Computed values

We ran transition-state theory on rev-vdW-DF2//r2SCAN+rVV10 on 1-octanethiol adsorbed on OH-terminated amorphous SiO2 (4.1 OH nm⁻²) (at a gas pressure of 10 Pa, in a 2.90 nm² simulation cell) (remark: not checked against measurements; one patch of a glass that a learned potential made; the slab has a lower form) and found that its log10 of the fractional coverage of physisorbed or chemisorbed intact molecules in equilibrium with the gas at 250 °C, not counting reactions is -5.6.